| crystal | system | functional | remark | log₁₀ of the desorption rate coefficient in s⁻¹ at 200 °C | log₁₀ of the desorption rate coefficient in s⁻¹ at 300 °C | log₁₀ of the desorption rate coefficient in s⁻¹ at 400 °C |
|---|---|---|---|---|---|---|
| Hacac(ads) on Mo(321) | Hacac: acetylacetone (enol) | detailed balance with unit sticking on optB88-vdW//rev-vdW-DF2 | the same calculation in rev-vdW-DF2 missed its lab check on binding energies | -11.8 | -6.5 | -2.8 |